interstitial O2 in amorphous In-Zn-O (In:Zn = 1:2), at a site beside a void where it rests at charge 0 as a triplet O2 molecule, with O bonded to Zn at 2.25 Å, Zn at 2.41 Å, and O bonded to no metal, Fermi level at the conduction band minimum, against O2 gas; HSE06 hybrid DFT (remark: a learned potential made the glass; not checked against measurements, and a related check on crystals missed; without dispersion; one site in one model; includes a lasting rearrangement of the glass); formation energy in charge state -1 0.88 eV
gas-phase abstraction W((CH3)3CN)2(N(CH3)2)2 + H → W(CH3C(CH2)(CH3)N)((CH3)3CN)(N(CH3)2)2 + H2; ωB97M-V//ωB97X-D3(BJ) (remark: this method missed its lab check on transition metals' reaction enthalpies); ΔH_r(T = 298 K) -0.7 kJ mol⁻¹; reaction Gibbs free energy (T = 100 °C, p = 1 bar) -13.1 kJ mol⁻¹; reaction Gibbs free energy (T = 200 °C, p = 1 bar) -16.8 kJ mol⁻¹; reaction Gibbs free energy (T = 300 °C, p = 1 bar) -20.6 kJ mol⁻¹; reaction Gibbs free energy (T = 400 °C, p = 1 bar) -24.5 kJ mol⁻¹
dissociation of adsorbed MoOCl3 into adsorbed MoOCl2 and Cl on NH-precovered Mo(110) (10.7 NH per nm²), 1.12 nm² cell; optB88-vdW//rev-vdW-DF2 (remark: the same calculation in rev-vdW-DF2 missed its lab check on clean surfaces' barriers; the layer rearranges into a higher form than its reference, and a lower one may exist); saddle-point energy with respect to the gaseous reactant -2.48 eV; coverage-induced shift of the transition-state energy from its clean-surface value, both relative to the gas phase 2.62 eV
SiBr2Cl2* dissociation to SiBrCl2* + Br* over Si-terminated HfSi(210) (lattice constants b < c < a); optB88-vdW//rev-vdW-DF2 (remark: not checked against measurements); energy change of the surface reaction, each species adsorbed on its own -2.34 eV
cubic Sc2O3 (Ia-3, cubic), arsenic interstitial, in the lowest form on its migration path; HSE06 hybrid DFT (remark: not checked against measurements); trace of the relaxation volume tensor for q = -1, E_F at the VBM 20.7 Å³; defect relaxation volume in charge state -1 at E_F = E_CBM 19.4 Å³
(In, P) co-doped rutile TiO2 with 1 In and 1 P on Ti sites in 16 formula units, lowest arrangement found, stress-free, space group Cm, the ideal rutile cell's axes a ≤ b; DFT-LDA (remark: the same calculation in PBEsol on the r2SCAN+rVV10 structure missed its lab check); ε_∞,aa 6.79; ε_∞ along b 6.79; high-frequency dielectric constant along c 8.12
H interstitial close to the Ge(111)/GeO2 interface, 2.2 Å into the amorphous GeO2 from interface 1, bonded to 1 O at charge +1, bonded to 1 O at charge -1; HISS (remark: one site in one model; shallow levels aren't counted); single stable charge state over the full range of E_F in the Ge gap 1 e
CH3CHCH2 adsorbed on the (10-11) facet of Ni2Al3 with Al as the terminating layer; detailed balance with unit sticking on r2SCAN+rVV10//rev-vdW-DF2 (remark: the same calculation in rev-vdW-DF2 missed its lab check on binding energies); log₁₀ of the desorption rate coefficient in s⁻¹ at 200 °C 0.2; log₁₀ of the desorption rate coefficient in s⁻¹ at 300 °C 3.2; log₁₀ of the desorption rate coefficient in s⁻¹ at 400 °C 5.3
M-phase (P21/c) ZrO2 (001) film with 6 layers of metal ions and vacuum on both sides, 2×1 cell, bare, doped with 1 Al for Zr and 1 F for O per 54 Å² cell, dopants in the second cation layer; one-shot HSE06 on r2SCAN+rVV10 orbitals and geometries (remark: not checked against measurements; the k-mesh can miss a band edge); ionisation energy at the face closer to the dopants 8.82 eV; ionization potential on the side away from the dopants 8.86 eV; depth of the conduction band minimum below the vacuum level of the face near the dopants 3.27 eV; χ (surface far from the dopants) 3.31 eV; theoretical band gap (counting any surface states) 5.55 eV
Ge–Ge oxidation by H2SO5(aq) in the GeH(GeH3)(OH)-GeH3 cluster model of Ge, 3 further explicit waters, etchant at 1 mol/L, its parts already together, an alternative to the lowest path found, one-step oxidation; PBE0-D3(BJ)/SMD//B3LYP-D4 (remark: this method missed its lab check; ωB97M-V's barriers for Ge and SiGe are far above those from measured etch rates); Gibbs free energy barrier at 25 °C (largest rise from the reactants or any preceding minimum) 89.9 kJ mol⁻¹
(101) surface of α-cristobalite SiO2 with 4.9 Q³ silanols per nm², reaction O-H* + GaCl3 → O-GaCl2* + HCl (first ligand exchange), 1.63 nm² cell; HSE06-D3(BJ)//r2SCAN+rVV10 with a ωB97M-V cluster correction (remark: r2SCAN+rVV10 missed its lab check on barriers); forward barrier from the adsorbed state 0.90 eV; barrier height measured from the separated reactants -0.44 eV; reverse energy barrier from the product state before desorption 0.51 eV
bare Ir(111) surface, ordered monolayer of the phosphonic acid C6H7O3P (R-PO(OH)2 → RPO3H* + ½ H2, R = phenyl), 3.93 molecules per nm², 2 per cell; optB88-vdW on rev-vdW-DF2 geometries (remark: not checked against measurements; a thicker slab probably binds a little more strongly); per-molecule reaction energy ΔE_r (from the uncoated surface and gaseous reactant, ΔE_r < 0 favorable) -1.89 eV
clean C54-TiSi2(001) slab, C atom (bonded to 2 C and 2 Co) of intact adsorbed dicobalt hexacarbonyl tert-butylacetylene, coverage 0.64 per nm²; PBEsol ΔSCF on r2SCAN+rVV10 geometries (remark: not checked against measurements; the thin slab distorts; the surface is metastable, as it has a lower form; partly dissociated, with a bond stretched by over 18%); core-level C 1s binding-energy shift (relative to C bonded to 2 C and 2 Co in gaseous CCTBA, after adding the adsorbate-free surface's work function) -2.84 eV
4H-SiC, silicon monovacancy paired with a sulfur-for-carbon substitution, on the hexagonal site of Si and the quasi-cubic site of C, net spin 1 μB at charge +1 and 2 μB at charge 0; HISS (remark: the spin is unsure; may be a broken-symmetry spin state; such barriers missed their lab check, and real ones can be far lower); classical hole trapping barrier from configuration-coordinate potential energy curves, defect charge 0 before capture 0.91 eV; nonradiative hole capture barrier in the Marcus approximation, charge state 0 before capture 0.97 eV
o-HfO2 (Pca21, orthorhombic), silicon-for-hafnium substitution paired with a magnesium-for-hafnium substitution, charge -3, spin 1/2, about C1 symmetry, nucleus: O with 3 Hf at 2.07 to 2.14 Å, 2.72 Å from the atom with the most spin; r2SCAN on HSE06 geometries (remark: the electron may be partly the host's own); ¹⁷O quadrupolar coupling constant C_Q -1.39 MHz; spin density integrated over the atom's Voronoi cell 0.043 electrons
bare CoSi2(111), ending in a Si-Co-Si trilayer, Cl atom (in Cl5W; bonded to W; Cl-W 2.37 Å) of reacted WCl6 (split into Cl5W (on Co and Si) and Cl (on Si)), coverage 0.91 per nm²; PBEsol ΔSCF on r2SCAN+rVV10 geometries (remark: not checked against measurements; other products may be lower; a charge-transfer final state, so the main line may lie higher); ΔBE(Cl 2p3/2) vs. Cl bonded to W in WCl6(g) (adsorbate-free surface work function Φ added) -3.05 eV
CdTe, niobium-for-cadmium substitution, with the pure elements as reservoirs; rev-vdW-DF2 with HSE06 band edges (remark: not checked against measurements); defect formation energy at mid-gap 1.95 eV; thermodynamically stable charge state at E_F = E_VBM + E_g/2 1 e
single Rh atom adsorbed at an A-type, square-microfaceted step of Zn(0001); RPBE (remark: the same calculation in r2SCAN+rVV10 missed its lab check on barriers; the adatom is metastable, as it's lower once it enters or rearranges the surface; the adatom is partly embedded, or the surface buckles under it); edge-diffusion activation barrier at the lower step edge (hop mechanism) 0.006 eV
the reaction TiCpCl3* → TiCl3* + (Cp)* on Al-terminated γ-TiAl(110) precovered with 5.8 C2H5 per nm², 1.37 nm² cell; harmonic transition-state theory on optB88-vdW//rev-vdW-DF2 (remark: the same calculation in rev-vdW-DF2 missed its lab check on clean surfaces' barriers; the surface itself rearranges; the layer rearranges into a higher form than its reference, and a lower one may exist; may include a further rebuilding of the surface; only an estimate, as no saddle converged; may be too fast, as any rise to the separated fragments isn't counted); log10(k_f/s⁻¹) at 200 °C -28.0; log10(k_f/s⁻¹) at 300 °C -20.9; log10(k_f/s⁻¹) at 400 °C -15.9; log10 of the reactive uptake coefficient at 300 °C, excluding site blocking by the layer -31.7
GaAl7N8 (Cm), K on Al's site, an ordered alloy, on the 2a site with 4 N neighbours at a mean 1.90 Å; DD-RSH-CAM (remark: a lower state may be missing); PL FWHM (300 K, electron capture, initial charge -1) 0.62 eV
clean Au(111) surface after uptake of 20.6 O atoms/nm², 0.87 nm² cell; r2SCAN+rVV10 (remark: a rebuilt layer, which a real surface needn't reach); mean Bader charge of lifted surface Au bonded to 3 O from the added atoms, before modification -0.04 e; mean Bader charge after the modification, lifted surface Au bonded to 3 O of the added atoms 0.83 e; Au–Au distance prior to modification, averaged over the intact back bonds of a lifted surface Au that ends up bound to 3 added O 2.899 angstrom; average length of the intact Au–Au back bonds after surface modification, for a lifted surface Au bonded to 3 added O 3.042 angstrom
fluorinated rutile SnO2(110), with 9.3 F per nm², reaction Sn(OiPr)3* + F* + iPrOH(g) → Sn(OiPr)4* + HF(g) at a top Sn atom (originally bonded to 5 O and 1 F), 1.29 nm² cell; r2SCAN+rVV10 (remark: not checked against measurements; a state may be metastable; crowded by its periodic images; sensitive to the slab's thickness); reaction energy of the ligand's uptake 0.79 eV
monolayer Al2O3 in the α-In2Se3 structure, relaxed from a polar start, fourfold metal below and sixfold above; r2SCAN+rVV10 (remark: not checked against measurements; another form is lower than the polar one; the conduction edge is a shallow state that may depend on the vacuum's width); zone-center conduction-band minimum (CBM) measured from the upper-surface vacuum level -5.935 eV
S on Si's site with added H near the interface of SiO2 on Si0.75Ge0.25(001) strained to Si, 3.9 Å into the Si0.75Ge0.25 from interface 1; TASK (remark: one site in one model; the same calculation in HSE06 missed its lab check); energy of the +1/0 transition level relative to the valence-band edge of Si0.75Ge0.25 0.42 eV
ZnF2 (101) surface, reaction Zn* + 2 F* + 2 SiCl4(g) → Zn vacancy + ZnCl2(g) + 2 SiFCl3(g) at a top Zn atom (originally bonded to 5 F), 1.32 nm² cell; r2SCAN+rVV10 (remark: this method missed its lab check on which materials etch); net reaction energy per atom removed 1.32 eV
N in fcc Rh: grain-boundary diffusion, Σ9 (114)[1-10] symmetric tilt; DFT (PBEsol) (remark: the same calculation in r2SCAN missed its lab check); activation enthalpy of diffusion in the [1-10] direction, including any defect formation enthalpy 1.03 eV; activation enthalpy of diffusion in the [22-1] direction, including any defect formation enthalpy 2.06 eV; change in diffusion activation energy from bulk to boundary (direction of lowest activation energy) -0.37 eV; activation energy in the easiest direction minus the bulk value, plus the segregation energy -1.45 eV
amorphous In-Zn oxide (In:Zn = 1:1), 11 O atoms (those within 4 Å of the defect) at an O vacancy (charge +2; the missing O was bonded to 2 In and 2 Zn; nearest metals In at 2.4 Å, In at 2.7 Å, Zn at 2.7 Å, Zn at 2.7 Å and Zn at 2.7 Å); r2SCAN meta-GGA (remark: not checked against measurements; a learned potential made the glass; without the cell's charged background, about 0.2 eV higher per unit of positive charge); mean initial-state O 1s core-level shift (CLS) in binding energy vs. the same atoms without the defect 0.18 eV
Si0.5Ge0.5(100), with OH on each dimer's Si and H on its Ge, on alternate sides of the row, those unreacted Ge-H bonds that were held in place (2 per cell) around the step O-H* + SiMe3(NMe2) → O-SiMe3* + HNMe2, 1.2 nm² cell; finite-field PBEsol (remark: not checked against measurements; one random arrangement of the alloy; the product may have lower forms; each bond is taken as a local mode); total integrated IR intensity of their stretching bands after the step (out-of-plane polarization) 54 km/mol
Ti2AlN (P63/mmc, hexagonal), vacancy-mediated migration of hafnium, on Al's site, paired with a vacancy of Al; r2SCAN meta-GGA; m_Hf at the TS 0 Bohr magnetons; relaxation volume ΔV_rel at the transition state 7.3 Å³; shortest Hf–Ti separation in the transition-state geometry 2.79 angstrom; shortest Hf–Al separation in the transition-state geometry 2.92 angstrom
Ge, indium-vacancy complex, net spin 0 μB at charge -1 and 1 μB at charge -2; HISS (remark: it has rearranged away from the named sites; the spin is unsure; such barriers missed their lab check, and real ones can be far lower); nonradiative hole capture barrier in the Marcus approximation, charge state -2 before capture 2.28 eV
amorphous oxide of Ga and Zn in the atomic ratio 1:2, O atom (bonded to 3 Ga; 2.84 Å from the defect) at an O vacancy (charge 0; the missing O was bonded to 2 Ga and 1 Zn; nearest metals Zn at 1.5 Å, Ga at 1.9 Å, Ga at 2.4 Å, Ga at 2.9 Å and Zn at 3.2 Å); r2SCAN meta-GGA (remark: not checked against measurements; a learned potential made the glass; includes a lasting rearrangement of the glass; with the core hole its sign may differ); initial-state oxygen 1s core-electron binding energy minus its mean value in the film without defects 0.29 eV; O 1s binding energy shift without final-state effects, relative to the same atom in the absence of the defect 0.32 eV
MgZn7Se8 (F-43m), interstitial H, an ordered alloy; DD-RSH-CAM (remark: a lower state may be missing; this method missed its lab check); (+/-) charge transition level above the VBM 2.03 eV; (+/-) charge transition level below the CBM 1.17 eV